We ran r²SCAN+U+rVV10 on (NH4)2CrCl5·H2O [#62] and found that its cell volume per atom is 11.9 Å³ per atom.
We ran DFT (r2SCAN) on Nb3MoMn2 [#123] and found that its elastic stiffness constant C11 is 259 GPa, its elastic stiffness constant C12 is 67.7 GPa, its elastic stiffness constant C13 is 79.8 GPa, its elastic stiffness constant C33 is 277 GPa, its elastic stiffness constant C44 is 40.0 GPa and its elastic stiffness constant C66 is 38.4 GPa.